r2SCAN+rVV10 gives wurtzite AlN co-doped with Ga (4.17% of cation sites) and La (4.17% of cation sites) (fully relaxed Al44Ga2La2N48 supercell, one special quasi-random structure) a mean Bader charge of Al of 2.50 e, a mean Bader charge of Ga of 1.64 e, a mean Bader charge of La of 1.81 e and a mean Bader charge of N of -2.43 e.